## strontium orthostannate (Pbam), neutral missing strontium atom (VSr), 28-atom supercell, elemental reference states
HSE06 hybrid DFT results
remark: doubtful: it includes the strain energy of another functional's geometry
formation enthalpy: 9.16 eV

## Y8CGe3Te4 (R-3m), neutral Y interstitial, 32-atom cell, from the pure elements
HSE06 hybrid DFT results
remark: doubtful: it includes the strain energy of another functional's geometry
formation enthalpy: 2.40 eV

## Ga₃Al₂N₄P (Cm), neutral missing gallium atom (VGa) (site 3 of 3), 30-atom supercell, elemental reference states
HSE06 hybrid DFT results
formation enthalpy: 2.83 eV

## In₂GaAs₂Sb (Pmm2), neutral missing arsenic atom (VAs) (site 3 of 4), 24-atom supercell, elemental reference states
MACE-MPA-0 (machine-learned potential) results
formation enthalpy: 2.08 eV

## Be2Cd2Zn3S7 (Cm), neutral Zn-on-Be antisite (site 1 of 2), 42-atom cell, from the pure elements
r2SCAN meta-GGA results
formation enthalpy: 0.27 eV

## Pb₄SnS₅ (C2/m), neutral missing lead atom (VPb) (site 1 of 2), 30-atom supercell, elemental reference states
rVV10 results
formation enthalpy: 1.92 eV

## In₂Al₂NAs₃ (Amm2), neutral missing arsenic atom (VAs) (site 2 of 2), 32-atom supercell, elemental reference states
DFT (PBEsol) results
formation enthalpy: 0.87 eV

## SnGe5Si8 (Cm), neutral Sn-on-Ge antisite (next to 1 Ge, 1 Si and 2 Sn), 28-atom cell, from the pure elements
DFT (PBEsol) results
formation enthalpy: 0.52 eV